Nb2W3Mo6 in C2/m / rMS-RPBEl / calculated band gap Eg: 0.00 eV
TlCdAsBr6(11-20) surface in P312, film thickness 6.9 Å / r2SCAN / average nearest-neighbor distance ⟨dNN⟩: 2.560 Å / film thickness (nucleus to nucleus): 6.450 Å / shortest interatomic distance d_min: 2.381 Å
Sc3Hf2ZrN6 in C2/m, (010) surface, 9.5 Å film / r2SCAN+SOC (remark: doubtful: it includes the strain energy of another functional's geometry) / surface energy: 3.20 J/m^2
Zr3IrN in Cmcm, Zr-site Sn (Sn_Zr) (15-fold site), 1 of 18 replaced / PBEsol / substitution energy: 1.64 eV
thenardite-type cadmium orthosilicate / MACE-MPA-0 (machine-learned potential) / ΔHf: -1.98 eV per atom
PtBiS(001) surface in P2_13, film thickness 9.4 Å / r2SCAN+SOC (remark: doubtful: it includes the strain energy of another functional's geometry) / surface energy: 0.41 J/m^2
YPd4P2 in P4_2/mnm, neutral Pd vacancy (V_Pd), supercell size: 28 atoms / r2SCAN / density of states within about 0.4 eV of the Fermi energy: 0.563 states/eV per atom
BaCaZn in P4/nmm, Zn-site Cu (Cu_Zn), 1 of 8 replaced / PBEsol / density of states within about 0.4 eV of the Fermi energy: 0.928 states/eV per atom
TaSn4Se10 in P-3m1, Te substituting for Se (site 2 of 5), 1 in 30 / rVV10 (remark: doubtful) / density of states within about 0.4 eV of the Fermi energy: 0.276 states/eV per atom
SrFe2P2(101) surface in I4/mmm, film thickness 3.6 Å / r2SCAN (remark: doubtful) / vacuum work function: 4.31 eV
Ti4Co5Cu(101) surface in P4/mmm, film thickness 8.7 Å / r2SCAN+rVV10 (remark: doubtful) / total magnetic moment per atom: 0.35 μB/atom
SrTiNiAs2(100) surface in I-4m2, film thickness 3.9 Å / PBEsol / calculated band gap Eg: 0.40 eV